First-principles data

crystal; space group; system; method; remark; result; experiment
YNbSe4; I41/a, tetragonal; -; GW (G₀W₀@r²SCAN); -; calculated minimum direct energy gap 1.291 eV; -
Sr2CaHf3O9; Pm, monoclinic; -; HSE; -; calculated minimum direct energy gap 5.937 eV; -
Cs2PbTe2; Ibam; +2.4% biaxial strain in the (001) plane, other dimensions held; B1WC; -; calculated minimum direct energy gap 2.296 eV; -
Sr2AuO2I; R-3m; on the lattice of Ba2AuO2I; HSE03; -; calculated minimum direct energy gap 3.453 eV; -
Al2GaPAs2; Imm2, orthorhombic; +4.5% shear strain between [100] and [001]; LDA; -; calculated minimum direct energy gap 1.486 eV; -
SbSe2; C2/m, monoclinic; -1% biaxial strain in the (001) plane; DD-RSH-CAM; -; calculated minimum direct energy gap 1.280 eV; -
Cs2Rb2KCuSb2; R-3m, rhombohedral; -2% biaxial strain in the (10-10) plane; GW (G₀W₀@r²SCAN); -; calculated minimum direct energy gap 1.806 eV; -
C10H10AuN2S8; P-1, triclinic; -; HSE06+D3(BJ); -; calculated minimum direct energy gap 0.418 eV; -
O; C2/m; -; rev-vdW-DF2; -; calculated minimum direct energy gap 1.187 eV; -
Ag3PSe4; Pmn21, orthorhombic; +1.5% biaxial strain in the (001) plane; r²SCAN; -; calculated minimum direct energy gap 0.909 eV; -
Nb2Co2GaBi; I-42d, tetragonal; -; HSE12s; -; "calculated minimum direct energy gap 1.148 eV; hole conductivity effective mass (directional harmonic mean) 0.744 m_e; modulus of rigidity (Hill average) 89.45 GPa; Hill Young's modulus E_H 229.4 GPa; C11 323.5 GPa; C12 106.2 GPa"; -
C9H3BCl4F2N2; P-1, triclinic; at 1.5 GPa; HSE06+D3(BJ); -; calculated minimum direct energy gap 2.091 eV; -
AlPO4; P6422; +2% biaxial strain in the (0001) plane, other dimensions held; HSE06@PBE; -; calculated minimum direct energy gap 7.306 eV; -
MgCd2HgSTe3; Pm, monoclinic; -; r²SCAN; -; calculated minimum direct energy gap 0.359 eV; -
Ca3In2O6; I4/mmm; -; GGA-PBEsol; -; calculated minimum direct energy gap 1.936 eV; -
Cs3Na6SbAs2O12; I222, orthorhombic; -; r²SCANh; -; calculated minimum direct energy gap 4.356 eV; -
Na2UO4; Pbam, orthorhombic; -; HSE; -; calculated minimum direct energy gap 3.890 eV; -
BaSn2; Pnma, orthorhombic; -; N12; doubtful: the gap is so narrow that the bands may be crossed or inverted; calculated minimum direct energy gap 0.366 eV; -
HgPb3Se2Te2; R3m, rhombohedral; -; r²SCAN+rVV10; -; calculated minimum direct energy gap 1.099 eV; -
CaLaAuSSe2; Cmcm; at 8 GPa; M08-SO; -; calculated minimum direct energy gap 4.154 eV; -
C4Se6; P21/c, monoclinic; at 2 GPa; PBE0; -; calculated minimum direct energy gap 2.356 eV; -
CuAu-type InGaP2; -; -; PBEsol+D3(BJ); -; calculated minimum direct energy gap 0.965 eV; Ga0.5In0.5P (alloy, F-43m): band gap 1.92 eV (298 K, totally disordered alloy, near 1:1 Ga:In)
ilmenite-type ZnGeO3; -; -2.25% biaxial strain in the (11-20) plane; mBJ; -; calculated minimum direct energy gap 4.678 eV; -
BaCaAg2As2; P-3m1; +1.5% uniaxial strain along [11-20], other dimensions held; GW (G₀W₀@HSE06); -; calculated minimum direct energy gap 0.402 eV; -